First-principles data

| Crystal | Symmetry | Case | Method | G_Hill [GPa] | Young's modulus (Voigt–Reuss–Hill average) [GPa] | C11 [GPa] | C12 [GPa] | C13 [GPa] |
|---|---|---|---|---|---|---|---|---|
| scheelite-type BaWO4 | I41/a | started as C2/c | r2SCAN | 26.13 | 68.96 | 99.33 | 58.33 | 44.28 |